## YNi11Si in No. 12, neutral Si(Ni) center (next to 8 Ni and 2 Si), cell size N_atoms = 26
DFT (PBEsol) results
density of states within about 0.4 eV of the Fermi energy: 1.343 states/eV per atom
max. atomic spin moment m_s: 0.000 μ_B

## Co2ZrTi2Ge4 in No. 12
DFT (PBEsol) results
density of states within about 0.4 eV of the Fermi energy: 0.666 states/eV per atom
enthalpy of mixing ΔH_mix from the C2/m end members Co2Ti3Ge4 and Co2Zr3Ge4: -26.20 meV per atom

## RuCoCu2 in P4/mmm
HSE03 results
density of states within about 0.4 eV of the Fermi energy: 0.511 states/eV per atom
spin polarisation in the vicinity of the Fermi level: 0.64 %
max. atomic spin moment m_s: 2.255 μ_B

## La5Tl3 in No. 15
TM results
density of states within about 0.4 eV of the Fermi energy: 1.146 states/eV per atom

## TaRhCoZn in No. 119, neutral V(Ta) center, cell size N_atoms = 32
DFT (r2SCAN) results
density of states within about 0.4 eV of the Fermi energy: 0.497 states/eV per atom

## W2AlInO8 in No. 15
AM05 results
density of states within about 0.4 eV of the Fermi energy: 0.415 states/eV per atom

## PtAu5Sn6Sb6 in No. 146, two dopants in close proximity
hybrid DFT (HSE06) results
density of states within about 0.4 eV of the Fermi energy: 0.416 states/eV per atom

## BaZn3Ga in No. 107
HSE12s results
density of states within about 0.4 eV of the Fermi energy: 0.488 states/eV per atom

## V2Ru3Zn in No. 123, Cu(Ru) center (next to 6 Ru and 8 V), 1-in-12 replacement
optPBE-vdW results
density of states within about 0.4 eV of the Fermi energy: 0.587 states/eV per atom

## L12 TiPd3
MS-PBEl results
remark: doubtful: the average over energy may be far from the value at the Fermi level itself, and can even change the other way
density of states within about 0.4 eV of the Fermi energy: 0.687 states/eV per atom

## L21 TiCo2Ga
vdW-DF2 results
density of states within about 0.4 eV of the Fermi energy: 0.576 states/eV per atom
spin polarisation in the vicinity of the Fermi level: 44.44 %
max. atomic spin moment m_s: 0.562 μ_B

## Sc2Co3Al in R-3m, Cd substituting for Al, 1 in 4
v2-sregTM results
remark: doubtful: the cells may be in different spin or electronic states, so their differences needn't come from the stated change
density of states within about 0.4 eV of the Fermi energy: 0.957 states/eV per atom

## BaCo2Ge2 in No. 139, Zn(Co) center, 10% Zn substitution
DFT (r2SCAN) results
density of states within about 0.4 eV of the Fermi energy: 0.605 states/eV per atom

## Ti3Ta2NbRu6 in No. 164, W(Ta) center, 1-in-8 replacement
optB88-vdW results
density of states within about 0.4 eV of the Fermi energy: 1.119 states/eV per atom

## Ag2CuSiS4 in No. 82, Sb(Si) center, 1-in-4 replacement
BEEF-vdW results
density of states within about 0.4 eV of the Fermi energy: 0.593 states/eV per atom

## Mo2Ir3Co3 in No. 187, Rh(Co) center, 1-in-9 replacement
rev-vdW-DF2 results
density of states within about 0.4 eV of the Fermi energy: 0.840 states/eV per atom
spin polarisation in the vicinity of the Fermi level: 2.34 %
total spin magnetic moment of the cell: 4.943 μ_B
max. atomic spin moment m_s: 0.730 μ_B